Computed values

| compound | space group | case | method | D(E) averaged from about 0.2 eV below to about 0.2 eV above EF [states/eV per atom] |
|---|---|---|---|---|
| WPt4Cu3(100) surface | I4/mmm, tetragonal | slab thickness = 7.8 Å | HSE06 hybrid DFT | 0.394 |